DFT results

amorphous Ga-Zn-O with Ga:Zn = 1:2, O atom (of a hydroxyl; neighbours Ga at 1.92 Å (which has 4 O), Zn at 2.08 Å (4 O), Zn at 2.22 Å (5 O); H at 0.970 Å; 0.97 Å from the defect) at interstitial H (charge +1; as a hydroxyl; nearest metals Ga at 2.4 Å, Zn at 2.5 Å, Zn at 2.6 Å, Ga at 2.8 Å and Zn at 3.1 Å), broadened by 1 eV, energy scale aligned to the experimental peak of ZnO | LAK with a full core hole on r2SCAN geometries (remark: such values missed their lab check; a learned potential made the glass) | O K-edge onset energy (σ = 0.25 Mb): 533.86 eV | O K-edge XAS centroid (528–548 eV): 539.02 eV | O K-edge absorption peak energy (single peak): 536.6 eV
amorphous In-Ga-O with In:Ga = 3:1, O atom (neighbours Ga at 1.86 Å (which has 4 O), In at 2.23 Å (5 O), In at 2.26 Å (6 O), In at 2.59 Å (6 O); 2.4 Å from the defect) at an O vacancy (charge +2; the missing O was bonded to 3 In and 1 Ga; nearest metals In at 1.9 Å, In at 2.2 Å, Ga at 2.4 Å, In at 2.6 Å and In at 3.3 Å), broadened by 1 eV, energy scale aligned to the experimental peak of ZnO | r2SCAN with a full core hole (remark: such values missed their lab check; a learned potential made the glass) | O K-edge onset energy (σ = 0.25 Mb): 531.81 eV | O K-edge XAS centroid (528–548 eV): 538.16 eV | energy position of peak 1 of 3 in the O K-edge X-ray absorption near-edge structure: 533.2 eV | energy position of oxygen K-edge XANES peak 2 of 3: 539.1 eV | O K-edge photoabsorption peak location (no. 3 of 3): 542.4 eV
amorphous In-Ga-O with In:Ga = 1:5, O atom (neighbours Ga at 1.85 Å (which has 5 O), In at 2.04 Å (6 O), In at 2.24 Å (6 O)), quenched, defect-free, sample ID 2, 1 eV broadening applied, energy calibrant: measured ZnO peak | LAK with a full core hole on r2SCAN geometries (remark: such values missed their lab check; a learned potential made the glass) | O K-edge onset energy (σ = 0.25 Mb): 531.74 eV | O K-edge XAS centroid (528–548 eV): 538.44 eV | energy position of peak 1 of 4 in the O K-edge X-ray absorption near-edge structure: 534.1 eV | energy position of oxygen K-edge XANES peak 2 of 4: 538.1 eV | O K-edge photoabsorption peak location (no. 3 of 4): 539.5 eV | 4th peak energy in O K-XANES (of 4 peaks): 544.9 eV
amorphous In-Zn oxide (In:Zn = 5:1), O atom (neighbours In at 2.07 Å (which has 5 O), In at 2.10 Å (5 O), In at 2.12 Å (6 O), Zn at 2.19 Å (4 O)), defect-free, quenched sample 4, 1 eV broadening, energy scale calibrated to ZnO's measured peak | r2SCAN with half a core hole (remark: such values missed their lab check; a learned potential made the glass) | O K-edge onset energy (σ = 0.25 Mb): 531.67 eV | O K-edge XAS centroid (528–548 eV): 538.76 eV | energy position of peak 1 of 3 in the O K-edge X-ray absorption near-edge structure: 533.8 eV | energy position of oxygen K-edge XANES peak 2 of 3: 540.2 eV | O K-edge photoabsorption peak location (no. 3 of 3): 544.8 eV
amorphous oxide with a metal composition of In:Ga:Zn = 2:3:1, O atom (neighbours Zn at 1.89 Å (which has 4 O), In at 2.04 Å (4 O), In at 2.20 Å (6 O)), quenched, defect-free, sample ID 3, 1 eV broadening applied, energy calibrant: measured ZnO peak | r2SCAN with half a core hole (remark: such values missed their lab check; a learned potential made the glass) | O K-edge onset energy (σ = 0.25 Mb): 530.44 eV | O K-edge XAS centroid (528–548 eV): 538.58 eV | energy position of peak 1 of 3 in the O K-edge X-ray absorption near-edge structure: 532.4 eV | energy position of oxygen K-edge XANES peak 2 of 3: 536.6 eV | O K-edge photoabsorption peak location (no. 3 of 3): 542.2 eV
amorphous In-Zn oxide (In:Zn = 2:1), O atom (of a hydroxyl; neighbours In at 2.17 Å (which has 5 O), In at 2.19 Å (6 O); H at 0.991 Å; 0.99 Å from the defect) at interstitial H (charge +1; as a hydroxyl; nearest metals In at 2.4 Å, In at 2.7 Å, In at 2.8 Å, In at 2.9 Å and In at 3.3 Å), 1 eV broadening, energy scale calibrated to ZnO's measured peak | LAK with a full core hole on r2SCAN geometries (remark: such values missed their lab check; a learned potential made the glass) | O K-edge onset energy (σ = 0.25 Mb): 533.17 eV | O K-edge XAS centroid (528–548 eV): 539.26 eV | energy position of peak 1 of 2 in the O K-edge X-ray absorption near-edge structure: 536.8 eV | energy position of oxygen K-edge XANES peak 2 of 2: 538.7 eV
amorphous In-Zn-O with In:Zn = 1:2, O atom (neighbours Zn at 2.00 Å (which has 4 O), Zn at 2.03 Å (5 O), In at 2.13 Å (5 O), In at 2.19 Å (5 O)), quenched, defect-free, sample ID 3, 1 eV broadening applied, energy calibrant: measured ZnO peak | LAK with a full core hole on r2SCAN geometries (remark: such values missed their lab check; a learned potential made the glass) | O K-edge onset energy (σ = 0.25 Mb): 531.47 eV | O K-edge XAS centroid (528–548 eV): 538.66 eV | energy position of peak 1 of 4 in the O K-edge X-ray absorption near-edge structure: 533.3 eV | energy position of oxygen K-edge XANES peak 2 of 4: 539.0 eV | O K-edge photoabsorption peak location (no. 3 of 4): 543.4 eV | 4th peak energy in O K-XANES (of 4 peaks): 545.9 eV
amorphous oxide with a metal composition of In:Ga:Zn = 4:1:1, O atom (neighbours Ga at 1.89 Å (which has 5 O), In at 2.07 Å (5 O), In at 2.24 Å (5 O)), quenched, defect-free, sample ID 5, 1 eV broadening applied, energy calibrant: measured ZnO peak | r2SCAN with a full core hole (remark: such values missed their lab check; a learned potential made the glass) | O K-edge onset energy (σ = 0.25 Mb): 531.28 eV | O K-edge XAS centroid (528–548 eV): 538.36 eV | energy position of peak 1 of 3 in the O K-edge X-ray absorption near-edge structure: 533.3 eV | energy position of oxygen K-edge XANES peak 2 of 3: 537.3 eV | O K-edge photoabsorption peak location (no. 3 of 3): 544.6 eV
amorphous oxide with a metal composition of In:Ga:Zn = 1:3:2, O atom (neighbours Ga at 1.86 Å (which has 4 O), Ga at 1.92 Å (4 O), Ga at 1.95 Å (3 O); 2.98 Å from the defect) at an O vacancy (charge 0; the missing O was bonded to 2 Ga and 1 Zn; nearest metals Ga at 1.6 Å, Ga at 1.7 Å, Zn at 1.8 Å, Ga at 3.7 Å and Zn at 3.9 Å), broadened by 1 eV, energy scale aligned to the experimental peak of ZnO | r2SCAN with a full core hole (remark: such values missed their lab check; a learned potential made the glass) | O K-edge onset energy (σ = 0.25 Mb): 532.46 eV | O K-edge XAS centroid (528–548 eV): 538.77 eV | energy position of peak 1 of 3 in the O K-edge X-ray absorption near-edge structure: 534.7 eV | energy position of oxygen K-edge XANES peak 2 of 3: 537.7 eV | O K-edge photoabsorption peak location (no. 3 of 3): 547.2 eV
amorphous oxide with a metal composition of In:Ga:Zn = 2:1:3, O atom (neighbours Zn at 1.98 Å (which has 4 O), In at 2.05 Å (4 O), In at 2.22 Å (6 O); 2.28 Å from the defect) at an O vacancy (charge +2; the missing O was bonded to 3 In and 1 Zn; nearest metals Zn at 2.1 Å, In at 2.2 Å, In at 2.4 Å, In at 2.6 Å and In at 3.5 Å), broadened by 1 eV, energy scale aligned to the experimental peak of ZnO | r2SCAN with a full core hole (remark: such values missed their lab check; a learned potential made the glass; includes a lasting rearrangement of the glass) | O K-edge onset energy (σ = 0.25 Mb): 531.15 eV | O K-edge XAS centroid (528–548 eV): 538.17 eV | energy position of peak 1 of 4 in the O K-edge X-ray absorption near-edge structure: 532.4 eV | energy position of oxygen K-edge XANES peak 2 of 4: 534.3 eV | O K-edge photoabsorption peak location (no. 3 of 4): 539.9 eV | 4th peak energy in O K-XANES (of 4 peaks): 545.7 eV
amorphous oxide with a metal composition of In:Ga:Zn = 3:1:1, O atom (neighbours Zn at 1.97 Å (which has 4 O), In at 2.10 Å (5 O), In at 2.20 Å (6 O)), quenched, defect-free, sample ID 5, 1 eV broadening applied, energy calibrant: measured ZnO peak | LAK with a full core hole on r2SCAN geometries (remark: such values missed their lab check; a learned potential made the glass) | O K-edge onset energy (σ = 0.25 Mb): 531.41 eV | O K-edge XAS centroid (528–548 eV): 538.00 eV | energy position of peak 1 of 2 in the O K-edge X-ray absorption near-edge structure: 534.1 eV | energy position of oxygen K-edge XANES peak 2 of 2: 538.2 eV
amorphous oxide with a metal composition of In:Ga:Zn = 1:4:1, O atom (neighbours Ga at 1.88 Å (which has 5 O), Ga at 1.91 Å (6 O), Ga at 2.02 Å (5 O)), quenched, defect-free, sample ID 1, 1 eV broadening applied, energy calibrant: measured ZnO peak | LAK with a full core hole on r2SCAN geometries (remark: such values missed their lab check; a learned potential made the glass) | O K-edge onset energy (σ = 0.25 Mb): 532.28 eV | O K-edge XAS centroid (528–548 eV): 539.08 eV | energy position of peak 1 of 2 in the O K-edge X-ray absorption near-edge structure: 534.0 eV | energy position of oxygen K-edge XANES peak 2 of 2: 542.3 eV
amorphous oxide with a metal composition of In:Ga:Zn = 1:1:4, O atom (of a hydroxyl; neighbours Zn at 1.99 Å (which has 4 O), Ga at 2.01 Å (4 O), Zn at 2.25 Å (4 O); H at 0.992 Å; 0.99 Å from the defect) at interstitial H (charge +1; as a hydroxyl; nearest metals Zn at 2.4 Å, Ga at 2.4 Å, Zn at 2.6 Å, In at 2.7 Å and Ga at 3.3 Å), broadened by 1 eV, energy scale aligned to the experimental peak of ZnO | LAK with a full core hole on r2SCAN geometries (remark: such values missed their lab check; a learned potential made the glass; includes a lasting rearrangement of the glass) | O K-edge onset energy (σ = 0.25 Mb): 533.86 eV | O K-edge XAS centroid (528–548 eV): 539.40 eV | energy position of peak 1 of 2 in the O K-edge X-ray absorption near-edge structure: 538.2 eV | energy position of oxygen K-edge XANES peak 2 of 2: 544.0 eV
amorphous In-Ga-O with In:Ga = 2:1, O atom (neighbours Ga at 1.94 Å (which has 5 O), In at 2.13 Å (6 O), In at 2.23 Å (6 O), In at 2.27 Å (6 O)), quenched, defect-free, sample ID 3, 1 eV broadening applied, energy calibrant: measured ZnO peak | r2SCAN with half a core hole (remark: such values missed their lab check; a learned potential made the glass) | O K-edge onset energy (σ = 0.25 Mb): 531.96 eV | O K-edge XAS centroid (528–548 eV): 538.54 eV | energy position of peak 1 of 2 in the O K-edge X-ray absorption near-edge structure: 534.2 eV | energy position of oxygen K-edge XANES peak 2 of 2: 539.6 eV
amorphous Ga-Zn-O with Ga:Zn = 2:1, mean spectrum of 8 random O atoms, quenched, defect-free, sample ID 4, 1 eV broadening applied, energy calibrant: measured ZnO peak | r2SCAN with a full core hole (remark: such values missed their lab check; a learned potential made the glass) | O K-edge onset energy (σ = 0.25 Mb): 532.59 eV | O K-edge XAS centroid (528–548 eV): 538.73 eV | energy position of peak 1 of 2 in the O K-edge X-ray absorption near-edge structure: 534.6 eV | energy position of oxygen K-edge XANES peak 2 of 2: 538.1 eV
InGaZnO4 in the amorphous state, hydroxyl's O at interstitial H (charge +1) | r2SCAN with half a core hole (remark: such values missed their lab check; a learned potential made the glass; some sites aren't minima in HSE06; some sites include a lasting rearrangement of the glass) | 4-site average of the K-shell photoabsorption threshold E_th of O in 2-fold In coordination (0.25 Mb crossing, 1 eV smearing, calibrated to the experimental ZnO peak position): 533.18 eV | photon energy at which the O K-edge cross-section first reaches 0.25 Mb, averaged over the 7 sites bonded to 2 In and 1 Ga (1 eV broadening, calibrated to the measured ZnO peak): 533.59 eV | photon energy at which the O K-edge cross-section first reaches 0.25 Mb, averaged over the 9 sites bonded to 1 In and 1 Ga (1 eV broadening, calibrated to the measured ZnO peak): 533.44 eV